Computed values

At the DFT-r2SCAN level, tetragonal AlHfZn (space group I4mm, #107) shows a basal-plane ρλ of 9.421 10⁻¹⁶ Ω m² and a ρλ along the c-axis of 25.09 10⁻¹⁶ Ω m².

According to DFT-r2SCAN, orthorhombic ordered InGaGeTe₂.₅Se₀.₅ (space group Amm2, #38) has a DOS near E_F (about ±0.4 eV) of 0.360 states/eV per atom and an ω_max(Γ) of the simulation cell of 197.6 cm⁻¹.

According to DFT-PBEsol, orthorhombic ordered PbGe₀.₂₅Sn₀.₇₅ (space group Amm2, #38) (ε_biax = -0.8% in the (010) plane) has a DOS near E_F (about ±0.2 eV) of 0.187 states/eV per atom, an energy difference ΔE with respect to the unstrained lattice of 0.969 meV per atom and an average in-plane normal stress (+ tensile, − compressive) of -0.517 GPa.

At the SCAN level, tetragonal S₄SbSc₄ (space group I4/m, #87) shows a mean atomic volume of 21.2 Å^3/atom.

According to DD-RSH-CAM+SOC, rhombohedral ordered In₀.₂Al₀.₈P₀.₈As₀.₂ (space group R3m, #160) (uniaxial strain ∥ [1-100]: +2%, transverse dimensions constant) has a calculated minimum direct band gap of 2.668 eV.

At the DFT-HSE06 level, ScY2Ga2N5 (space group R3m) shows a mean atomic volume of 14.6 Å^3/atom.

At the PBEsol+D3 level, trigonal ordered InP₀.₇₅As₀.₂₅ (space group P3m1, #156) shows an isotropic aggregate V_S of 2.436 km s⁻¹ and a Debye temperature from elastic constants of 273.8 K.

At the DFT-PBEsol level, tetragonal Br₅IK₂Zr (space group I4mm, #107) (remark: without LO-TO splitting) shows a highest optical phonon frequency at Γ of 232 cm⁻¹.

According to DFT (LDA), InAl3P4 (space group P3m1) has a calculated E_gap of 1.33 eV.

At the r²SCAN+D3(BJ) level, trigonal SSnTe (space group P3m1, #156) shows a DOS near E_F (about ±0.2 eV) of 0.223 states/eV per atom.

At the PET-OMat-S (machine-learned potential) level, InAlNSb (space group P3m1) shows a mean atomic volume of 22.2 Å^3/atom.

At the mBEEF level, orthorhombic ordered Hf₀.₅Ti₀.₅PdW (space group Imm2, #44) (under uniaxial strain of +2.25% in the [010] direction) shows a DOS near E_F (about ±0.2 eV) of 1.049 states/eV per atom, an energy difference ΔE with respect to the unstrained lattice of 7.054 meV per atom and a σ_uniaxial (tensile > 0) of 5.463 GPa.